r2SCAN run on Pd5AgAu3In(001) surface (C2/m) finished: surface formation energy = 1.1 J/m²
r2SCAN run on Na2Zn2O3 (P4_32_12) finished: extraction voltage of the most weakly bound Na atom = 3.48 V, effective volume of the most weakly bound Na atom = 1.1 Å3, sodium binding energy (weakest-bound atom) = 3.48 eV, net magnetic moment of the cell with one Na atom removed relative to the pristine cell = 0.94 μ_B, onset potential for sodium extraction = 3.48 V